crystal, space group, case, method, plasma energy of the free electrons [eV]
tetragonal divanadium nitride, No. 136, -, "r²SCAN, from the optical spectrum", 3.66
tetragonal NbTi2Zr2Sr5N10, No. 75, "wavelength: 1550, thickness: 10", "r²SCAN+rVV10, from the optical spectrum", 1.62